crystal  system  functional  remark  reaction enthalpy at 298 K [kJ/mol]
the gas-phase abstraction Ru(dmbd)(CO)3 + OH → Ru(CH3C(CH2)C(CH2)CH2)(CO)3 + H2O  dmbd: 2,3-dimethylbutadiene  PW6B95-D3(BJ)//ωB97X-D3(BJ)  the same calculation in ωB97M-V missed its lab check on transition metals' reaction enthalpies  -104.0